{"compound": "dissociation of adsorbed HCHO into adsorbed CH2 and O on F-precovered Ru(0001) (11.8 F atoms per nm²)", "system": "simulation cell of 1.02 nm² in the surface plane", "method": "optB88-vdW//rev-vdW-DF2", "remark": "not checked against measurements", "reaction energy for separately adsorbed reactants and products [eV]": 0.82}
{"compound": "monoclinic hafnium oxide", "system": "Nb_Hf–F_O center, charge +1, spin 1/2, on the O site with 3 Hf at a mean 2.08 Å, about C1 symmetry, nucleus: Hf with 7 O at 2.04 to 2.28 Å, 3.47 Å from the atom with the most spin", "method": "DFT-HSE06", "integrated spin magnetization in the atom's Voronoi volume [electrons]": 0.002, "Nd↑ − Nd↓ in the atom's PAW sphere [electrons]": 0.002}
{"compound": "InAlP2", "space_group": "P-4m2", "system": "Ce on In's site", "method": "r2SCAN with HSE06 band edges", "remark": "a further charge may be stable; not checked against measurements", "most positive stable charge state [e]": 1, "lowest stable defect charge state [e]": 0.00}
{"compound": "free-standing TiO2 in the rutile structure (P42/mnm, (110) slab, thickness = 6 cation layers)", "system": "dopants in the second cation layer: 1 La for Ti and 1 interstitial H in a bare 2×1 cell of 38 Å²", "method": "one-shot HSE06 on r2SCAN+rVV10 orbitals and geometries", "remark": "not checked against measurements; the k-mesh can miss a band edge", "ionisation energy at the face closer to the dopants [eV]": 8.73, "ionisation potential of the surface furthest from the dopants [eV]": 8.25}
{"compound": "hexagonal lanthanum oxide", "space_group": "P-3m1, trigonal", "system": "C_O, total magnetization (μB): 0 for q = +6, 1 for q = +5, metastable minimum for q = +6", "method": "DD-r2SCAN", "remark": "one charge is never the lowest (negative U); an unsure charge correction; such values missed their lab check", "full width at half maximum of the emission band at 0 K for electron capture at charge +6 [eV]": 0.42}
{"compound": "adsorbate-free MgO(100)", "system": "ordered monolayer of the phosphonic acid C12H27O3P (R-PO(OH)2 → RPO3H* + H*, R = dodecyl, H* on a surface anion), grafting density 3.79 molecules/nm², 1 per simulation cell", "method": "optB88-vdW on rev-vdW-DF2 geometries", "remark": "this kind of calculation missed its lab check; such changes were mostly too negative", "work function shift ΔΦ on coating (vacuum-level step, excluding band bending) [eV]": 0.98}
{"compound": "dimerized (100) face of Si0.5Ge0.5, each dimer carrying OH on its silicon atom and H on its germanium atom, with the OH groups zigzagging from side to side along the row", "system": "S atom (in F4S, which has no bond to the surface; bonded to 4 F) of reacted SF6 (split into F4S (with no bond to the surface) and 2 × F (on Si)), coverage = 0.82/nm2", "method": "HSE06 ΔSCF on r2SCAN+rVV10 geometries", "remark": "not checked against measurements; one random arrangement of the alloy; other products may be lower; less sure, as electrons probably drifted into a level that the hole pulls down; a charge-transfer final state, so the main line may lie higher", "S 2p3/2 BE shift from S with 6 bonded F neighbors in SF6 vapor [eV]": -6.20}
{"compound": "SiO2(101) (α-cristobalite, 4.9 single silanols/nm²)", "system": "band of the O-H stretch of OH bonded to Hf (one mode per cell) at the reacting site after the step Hf-O-H* + ZnEt2 → Hf-O-ZnEt* + C2H6 (earlier: HfCl4 binds at O-H and loses Cl as HCl, then H2O replaces the grafted group's Cl with OH, releasing HCl (three times)), lateral cell size 1.6 nm²", "method": "DFT-PBEsol", "remark": "such values missed their lab check in r2SCAN+rVV10; another conformer than in r2SCAN+rVV10; the product may have lower forms", "band position (harmonic approximation) [cm⁻¹]": 3750}
{"compound": "a free-standing (-111) film of 6 cation layers cut from monoclinic (P21/c) HfO2", "system": "with 2 H2O taken up on each face, doped with 2 Gd for Hf and 1 O vacancy per 44 Å² cell, dopants in the second cation layer", "method": "one-shot HSE06 on r2SCAN+rVV10 orbitals and geometries", "remark": "the same calculation in r2SCAN+rVV10 missed its lab check", "segregation energy (mid-film reference, negative values favorable) [eV per Gd]": -0.270}
{"compound": "first transition state in the aqueous cleavage of the Ge-O bond of Ge(GeH3)(OH)2-OGeH3 (a cluster model of germanium's native oxide) by HF", "system": "3 further explicit waters, etchant at 1 mol/L, associative path; at this point: Ge-F forms", "method": "B3LYP-D4/C-PCM", "r(Ge–O_leaving) [angstrom]": 1.795, "magnitude of the imaginary vibrational frequency [cm⁻¹]": 63, "Ge···F distance for the bond being formed [angstrom]": 2.417, "attack angle relative to the bond to the leaving group [°]": 173}
{"compound": "amorphous GeSe2", "system": "reaction Se-Se + H2S → Se-SH + H-Se of one molecule with one Se-Se bond, at the bond with the lowest transition state found", "method": "rev-vdW-DF2 on r2SCAN+rVV10 geometries", "remark": "barely checked against measurements; a learned potential made the glass; probably about 0.2 eV too low, to judge by coupled cluster on molecules; a higher saddle may lie on the way", "reaction barrier measured from the molecule's most stable state beside the bond [eV]": 1.09}
{"compound": "S_O defect near the amorphous HfO2/1L MoS2 interface", "system": "z = 5.5 Å into a-HfO2 (z = 0 at interface 2), bonding neighbors: 3 Hf", "method": "HSE06+D3(BJ)", "remark": "one site in one model; its depth differs with its charge", "total spin magnetic moment (q = +2) [Bohr magnetons]": 0.00, "shortest bond length of the S atom, to O, charge state +2 [angstrom]": 1.668, "intrinsic atomic orbital charge, S atom, q = +2 [e]": 0.18}
{"compound": "reaction Si(CH3)(OC(CH3)(CHC(CH3)(O)))* → acac* + SiCH3* on Pt(111)", "system": "acac: acetylacetonate", "method": "rev-vdW-DF2", "remark": "not checked against measurements", "reaction energy for separately adsorbed reactants and products [eV]": 0.63}
{"compound": "wurtzite zinc oxide", "system": "N_O–In_Zn center, charge +1, spin 1/2, about C1 symmetry, nucleus: In with 3 O at 2.05 to 2.07 Å and 1 N at 2.07 Å, part of the defect, 2.07 Å from the atom with the most spin", "method": "DFT-HSE06", "remark": "the isotropic part lacks core polarization", "¹¹⁵In isotropic hyperfine constant [MHz]": -221, "anisotropic ¹¹⁵In hyperfine interaction constant b (A∥ = a + 2b) [MHz]": 3.91}
{"compound": "bare (101) surface of anatase TiO2", "system": "C atom (bonded to 3 H and N; one of 6 alike) of intact adsorbed SiH(NMe2)3, coverage = 0.86/nm2", "method": "r2SCAN+rVV10", "remark": "at best metastable, as a reacted form is lower", "minimum C–H bond length [angstrom]": 1.09, "length of the longest carbon–hydrogen bond [angstrom]": 1.10, "d(C–N) [angstrom]": 1.49, "z − z(top heavy atom of the adsorbate-free surface) [angstrom]": 1.9}
{"compound": "(001) facet of monoclinic ZrO2 hydroxylated to 7.5 bridging OH sites per nm²", "system": "band of the antisymmetric deformation of CH3 bonded to Si (6 modes per cell) at the reacting site after the step O-H* + SiMe3(NMe2) → O-SiMe3* + HNMe2, lateral cell size 1.1 nm²", "method": "r2SCAN+rVV10", "remark": "not checked against measurements; the product may have lower forms", "integrated IR absorption intensity per cell, polarised along the surface normal [km/mol]": 7.7}
{"compound": "thermal ALD of W on W(110) using WCl6 and Al(CH3)3", "system": "doses: 10 Pa for 2 s then 100 Pa for 10 s, with 5 s purges", "method": "a mean-field microkinetic model on RPBE//rev-vdW-DF2 (worse than guessing on published processes)", "remark": "this model missed its lab check; saturation is unsure, as dense layers rebuild the surface; no growth of W, with solid C favoured; that may be false, as this functional puts deposition too far uphill", "net GPC (W, 100 °C) [atoms/nm²]": 0.00, "net GPC (W, 200 °C) [atoms/nm²]": 0.00, "net GPC (W, 300 °C) [atoms/nm²]": 0.00, "net GPC (W, 400 °C) [atoms/nm²]": 0.00}
{"compound": "gaseous CrCp(CO)(NO)", "system": "name: carbonyl(cyclopentadienyl)(nitrosyl)chromium", "method": "binary-encounter-Bethe (BEB) theory on G0W0 levels//ωB97X-D3(BJ)", "remark": "not checked against measurements; spin-contaminated", "Maxwellian EII rate coefficient at kT_e = 2 eV [m³/s]": 9.5e-16, "Maxwellian EII rate coefficient at kT_e = 3 eV [m³/s]": 5.8e-15, "Maxwellian EII rate coefficient at kT_e = 5 eV [m³/s]": 3.1e-14, "Maxwellian EII rate coefficient at kT_e = 10 eV [m³/s]": 1.5e-13}
{"compound": "the reaction Ni(CH2CHCH2)(Cp)* → Ni(CH2CHCH)(Cp)* + H* on Ni-terminated δ-Ni2Si(100) (axes b < a < c) precovered with 4.8 I per nm²", "system": "1.05 nm² cell", "method": "optB88-vdW//rev-vdW-DF2", "remark": "the same calculation in rev-vdW-DF2 missed its lab check on clean surfaces' barriers; the barrier may be too high, as the path starts above the reactants' lowest state; the layer rearranges into a higher form than its reference, and a lower one may exist", "barrier height from the adsorbed reactant to the transition state [eV]": 1.47, "transition-state energy referenced to the vapour-phase reactant [eV]": 0.41}
{"compound": "pristine (110) facet of rutile-phase SnO2", "system": "etch step *SnBr + HBr(g) → *SnBr-Br + H (on 1 O) (HBr splitting its H-Br bond; once the site has reacted with 1 HBr), periodic slab with a lateral area of 1.29 nm²", "method": "HSE06-D3(BJ)//r2SCAN+rVV10", "remark": "not checked against measurements; a higher saddle may lie on the way; other bonds change too; sensitive to the slab's thickness; the product isn't quite the equation's; the saddle covers only a later part of the step; the saddle covers only part of the step", "reverse barrier [eV]": 0.53}
{"compound": "amorphous In-Ga oxide (In:Ga = 1:5)", "system": "O atom (bonded to 1 In and 2 Ga; 3.18 Å from the defect) at an O vacancy (charge +2; the missing O was bonded to 2 In and 2 Ga; nearest metals Ga at 1.7 Å, Ga at 2.2 Å, In at 2.5 Å, In at 2.9 Å and Ga at 3.1 Å)", "method": "DFT-r2SCAN", "remark": "such values missed their lab check; a learned potential made the glass; includes a lasting rearrangement of the glass", "¹⁷O quadrupole coupling C_Q (eQV_zz/h) [MHz]": 6.34, "asymmetry parameter of the nuclear quadrupole interaction": 0.10}
{"compound": "dissociation of adsorbed Ni(CH2CHCH2)2 into adsorbed Ni(CH2CHCH2) and CH2CHCH2 on the Al-terminated Ni2Al3(10-11) surface", "method": "optB88-vdW//rev-vdW-DF2", "remark": "this method puts whole depositions too far uphill", "reaction energy for separately adsorbed reactants and products [eV]": -0.88}
{"compound": "pristine Ta(110) slab", "system": "band of the bend of CH bonded to two C and Ru (mixed with the C-C stretch of CH bonded to two C and Ru; the 4th highest in wavenumber of 6 such; 2 modes per cell) at the reacting site after the step RuCp2 → Ru(C5H5)* + C5H5*, lateral cell size 1.2 nm²", "method": "r2SCAN+rVV10", "remark": "not checked against measurements; the product may have lower forms", "integrated IR absorption intensity per cell, polarised along the surface normal [km/mol]": 0.3}
{"compound": "Co_i in amorphous AlN", "system": "q = 0, mean over supercells", "method": "DFT-r2SCAN", "remark": "not checked against measurements; a learned potential made the glass; a lower path may be missing", "energy barrier to migrate 10 Å from the most stable site [eV]": 2.63}